cubic AlCu2Ti (Fm-3m) | EV93 | electronic DOS in a window of about ±0.4 eV centered on the Fermi energy: 0.455 states/eV per atom
trigonal Sn2GeSi9 (P3m1), neutral vacant Si site (Vac_Si) (site 3 of 9), 48-atom cell, μ_i = μ_i(pure element) | r²SCAN | energy of formation: 2.12 eV